Crystal & Symmetry & Case & Functional & Remark & Result \\
\hline
the gas-phase reaction SiMe3(StBu) → SiMe3 + StBu & - & - & r2SCAN-D4//PBE0-D3(BJ) & not checked against measurements & bond dissociation enthalpy (BDE) at 298 K 353.6 kJ mol⁻¹ \\
Lu2MgGe2 & P4/mbm & r2SCAN structure & PBEsol + Boltzmann transport with a constant mean free path & the same calculation in r2SCAN missed its lab check & ordinary Hall coefficient for B ∥ a and ω$_{cτ}$ ≪ 1 at 295 K (R$_H$ < 0 for electrons) -0.940 ×10⁻¹⁰ m³/C; low-field ordinary Hall coeff. (295 K, B ∥ c, n-type negative) 15.3 ×10⁻¹⁰ m³/C; direction-averaged ordinary low-field Hall coefficient R$_H$ at 295 K (negative for electrons) 4.48 ×10⁻¹⁰ m³/C \\
diamond cubic Si & Fd-3m & As on Si's site next to interstitial F, charge +1, spin 1/2, about Cs symmetry, nucleus: Si with 3 Si at 2.34 to 2.35 Å and 1 As at 2.39 Å, 3.44 Å from the atom with the most spin & DFT-HSE06 & this charge is never the stable one; probably depends on the cell's size; the isotropic part lacks core polarization & weakest principal silicon-29 hyperfine coupling -21.8 MHz; middle principal silicon-29 HFC value by magnitude -22.4 MHz; ²⁹Si HF tensor principal value A$_{ii}$ (largest in magnitude) -22.8 MHz \\
Ga on free-standing graphene with a quadruple vacancy formed by removing one C and its three nearest neighbours & - & - & HSE06+rVV10 on r2SCAN+rVV10 geometries & the same calculation in r2SCAN+rVV10 missed its lab check & E$_b$ at the lowest-energy site, relative to the free atom (positive = bound) 2.69 eV; energy at the penetration transition state, referenced to the free atom -0.80 eV; most favourable site energy, adatom on the perfect sheet taken as zero -1.69 eV; transition-state energy of through-layer migration, adatom on the pristine layer as reference 0.20 eV \\
gaseous ZrF4(thf)⁻ & - & doublet, anion of: tetrafluoro(tetrahydrofuran)zirconium & ωB97X-D3(BJ) & the ion is at best metastable & maximum Hirshfeld net spin (α − β) at any one fluorine centre 0.04; Hirshfeld spin population on the tetrahydrofuran ligand 0.04 \\
overall reaction RhH(PF$_3$)$_4$(g) + (1/8)(CH$_3$)$_3$CNH$_2$(g) → Rh(s) + 4PF$_3$(g) + (1/2)CH$_4$(g) + (1/8)NH$_3$(g) & - & - & rev-vdW-DF2 & this method missed its lab check, putting depositions too far uphill & reaction energy without zero-point or thermal corrections 1.56 eV; thermodynamic driving force as ΔG of reaction at 200 °C, each gas at 1 bar -1.23 eV; thermodynamic driving force as ΔG of reaction at 300 °C, each gas at 1 bar -1.77 eV; thermodynamic driving force as ΔG of reaction at 400 °C, each gas at 1 bar -2.29 eV \\
the intermediate in the aqueous cleavage of the Ta-N bond of TaO(OH)2-NHTaO(OH)2 (a cluster model of the oxidised surface of a nitride of Ta) by HF2⁻ & - & 3 further explicit waters, etchant at 1 mol/L, a path on which the metal first binds the new group; at this point: with the bond whole and a new group other than water on the metal & ωB97M-V/SMD//B3LYP-D4 & - & Ta–N(leaving group) Wiberg bond index 0.46; intrinsic atomic orbital partial charge on the central tantalum atom 2.00 e; IAO atomic charge on the departing N atom -0.95 e; Wiberg index of the Ta–F bond just formed 0.60 \\
α-alumina & R$\bar{3}$c & silicon on the aluminum site adjacent to an oxygen-site vacancy, in its lowest form at each charge & DFT-HSE06 & not checked against measurements & lowest principal elastic dipole moment at charge +1 and E$_F$ = E$_v$ (positive sign: defect expands the lattice) -9.7 eV; elastic dipole tensor, middle principal component, q = +1, E$_F$ at VBM, positive if the defect expands the lattice -6.3 eV; highest principal component of the elastic dipole tensor, P$_{max}$ (charge state +1, Fermi level at the valence band maximum, positive for expansion of the host) 1.1 eV \\
SiF(CH$_3$)$_2$* dissociation to Si(CH$_3$)$_2$* + F* at the (110) surface of molybdenum & - & - & harmonic transition-state theory on r2SCAN+rVV10//rev-vdW-DF2 & the same calculation in rev-vdW-DF2 missed its lab check on barriers & log10 of the forward rate constant in s⁻¹ at 200 °C 7.6; log10 of the forward rate constant in s⁻¹ at 300 °C 8.6; log10 of the forward rate constant in s⁻¹ at 400 °C 9.3; lg(k$_{rev}$/s⁻¹) at 300 °C, site-normalised, unit coverages 8.1 \\
gas-phase reaction Ir(allyl)(chd) → Ir(chd) + allyl & - & chd: 1,3-cyclohexadiene & a collision-limit estimate on ωB97M(2)//PBE0-D3(BJ) & not checked against measurements & log10 of the upper limit to the high-pressure-limit rate constant (s⁻¹) at 200 °C -26.7; log10 of the upper limit to the high-pressure-limit rate constant (s⁻¹) at 300 °C -18.6; log10 of the upper limit to the high-pressure-limit rate constant (s⁻¹) at 400 °C -12.8 \\
hafnium oxide & P2$_1$/c & brittle cleavage parallel to the (001) crystallographic plane, baddeleyite structure, axes a < b < c, β = 100°, cut between atomic planes 0.21 Å apart, with O outermost on both sides & DFT-r2SCAN & not checked against measurements & relaxed W$_{sep}$ (1×1 cell, total for the two surfaces) 3.59 J m⁻²; ideal work of separation W$_{sep}$ to create two unrelaxed surfaces 4.97 J m⁻²; maximum traction under rigid separation 38.2 GPa; separation δ at maximum traction 0.49 Å; rigid decohesion energy per bond crossing the cleavage plane 0.91 eV \\
InGaZnO$_4$ in a low-density amorphous state at 4.75 g/cm³ & - & O atom (neighbours Ga at 1.82 Å (which has 4 O), Zn at 1.86 Å (3 O), Zn at 1.88 Å (3 O); 3.32 Å from the defect) at an O vacancy (charge 0; the missing O was bonded to 1 In, 1 Ga and 1 Zn; nearest metals In at 1.7 Å, Ga at 1.7 Å, Zn at 2.4 Å, Ga at 3.0 Å and Zn at 3.7 Å) & LAK on r2SCAN geometries & such values missed their lab check; a learned potential made the glass & ¹⁷O QCC (C_Q) 4.76 MHz; asymmetry parameter η of the electric field gradient tensor 0.14 \\
Ga-Zn-O in the amorphous phase (Ga:Zn at. ratio 5:1) & - & Ga atom (bonded to 4 O at 1.84 to 1.91 Å), defect-free, quenched sample 2 & LAK on r2SCAN geometries & such values missed their lab check; a learned potential made the glass & ⁷¹Ga C_Q 34.8 MHz \\
CHF$_3$ on θ = 0.25 ML O (hcp hollows, 2×2) on Ru(0001) & - & coverage 0.99 per nm², intact & rev-vdW-DF2 & not checked against measurements & adsorption energy, defined as E(adsorbate/surface) − E(surface) − E(free adsorbate) -0.27 eV \\
CH3CHCHCCH adsorbed on Al/Ir-terminated IrAl(110) & - & - & rev-vdW-DF2 & this method missed its lab check & energy of adsorption (negative = exothermic) -2.85 eV; formation energy (reference species: CH$_4$(g), H$_2$(g)) 4.49 eV \\
[RuO$_2$F$_2$(OH)]⁻ in aqueous solution & - & trigonal bipyramidal, triplet & ωB97M-V/SMD//B3LYP-D4 with no outer waters & - & IAO charge on Ru 1.90 e; average intrinsic atomic orbital (IAO) charge per F ligand -0.67 e; ⟨q$_{IAO}$(O$_{oxo}$)⟩ -0.58 e; sum of IAO atomic charges over the OH ligand -0.40 e; IAO partial charge of the most positively charged hydrogen atom 0.411 e; spin population on Ru 1.05 \\
dissociation of adsorbed SiH$_2$I into adsorbed SiH$_2$ and I on Si/Ti-terminated C54 TiSi$_2$(131) (a < b < c setting) & - & - & r2SCAN+rVV10//rev-vdW-DF2 & not checked against measurements & reaction energy at infinite separation of the adsorbed species -0.92 eV \\
bare Co(0001) & - & surface Co atom (bonded to H and 9 Co; level with the adsorbate-free surface's top heavy atom; one of 3 alike) beside reacted EtSH (split into C2H5S (on Co) and H (on Co)), coverage 1.19 per nm² & PBEsol ΔSCF on r2SCAN+rVV10 geometries & its lab check passed, but had no case like this; its calibration, in a metal, may not carry over; other products may be lower; about the mean of a spin-split line & Co 2p3/2 core-electron binding energy (CEBE) from E$_F$ on a scale anchored to one measured line 778.18 eV \\
a-Al$_3$O$_3$N & - & reaction Al-N + H2O → Al-OH + H-N of one molecule with one Al-N bond, at one 1.87 Å bond picked for a low transition state, with the attacked Al bonded to 2 O and 2 N, and the leaving N to 4 Al at angles of 82°, 110° and 156° to the bond & r2SCAN+rVV10 & barely checked against measurements; a learned potential made the glass; other bonds change too; probably about 0.2 eV too low, to judge by coupled cluster on molecules; the search is unsure in glasses with a metal & barrier height from the molecule's lowest-energy configuration adjacent to the bond 0.47 eV \\
gas-phase DEA reaction CFBr$_2$I + e⁻ → CFBr$_2$⁻ + I & - & - & CCSD(T)//ωB97X-D3(BJ) & not checked against measurements & E$_{th}$ (thermochemical, 0 K) -0.53 eV \\
H interstitial in 10:1:1 (In:Ga:Zn) amorphous In-Ga-Zn oxide & - & charge +1, as a hydroxyl whose O is bonded to In at 2.29 Å, In at 2.34 Å, In at 2.43 Å, with the next O 2.41 Å from H & DFT-r2SCAN & a learned potential made the glass; this method's wavenumbers just missed their lab check & harmonic ν(O-H) 3600 cm^-1; interatomic distance of the O–H bond 0.974 Å; Bader charge on H 0.57 e \\
Σ3 (112)[1$\bar{1}$0] symmetric tilt grain boundary in CsCl-type RuAl with interstitial F & - & one solute atom per 0.87 nm² & RPBE & not checked against measurements & Rice-Wang change in work of separation per solute atom, solute at its most stable site on either fracture surface (negative if embrittling) -3.89 eV \\
gaseous HfCl(OH) & - & name: chloro(hydroxo)hafnium & ωB97X-D3(BJ) & - & harmonic vibrational wavenumber (mode 1 of 6, in increasing order) 50 cm^-1; harmonic vibrational wavenumber (mode 2 of 6, in increasing order) 371 cm^-1; harmonic vibrational wavenumber (mode 3 of 6, in increasing order) 462 cm^-1; harmonic vibrational wavenumber (mode 4 of 6, in increasing order) 471 cm^-1; harmonic vibrational wavenumber (mode 5 of 6, in increasing order) 706 cm^-1; harmonic vibrational wavenumber (mode 6 of 6, in increasing order) 3994 cm^-1 \\
wurtzite-structure AlN containing 16.7 at.% magnesium and 16.7 at.% titanium relative to total cations & - & (0001) film at +2% biaxial strain, one quasi-random Al32Mg8Ti8N48 cell & r2SCAN+rVV10 & - & V/N$_{cation}$ 22.41 Å^3; c-to-a ratio 1.508; mean wurtzite u value 0.3959; mean in-plane stress (tensile positive) 6.5 GPa \\